DFT results

| compound | symmetry | system | method | remark | result |
|---|---|---|---|---|---|
| TiO | Pm3̄m | neutral Ti vacancy defect | r2SCAN | - | ΔM_tot per vacancy -10.67 Bohr magnetons |
| Tm₂OS₂ | P2₁/c | (102̄) surface plane | r2SCAN+rVV10 | 4f levels left out | χ (semilocal DFT) 2.88 eV; E_vac − E_VBM (semilocal DFT) 5.90 eV |